Computed values

When Ti2PdGe2 (space group C2/m, #12) is calculated with r2SCAN, the cell volume per atom is 16 Å³/atom.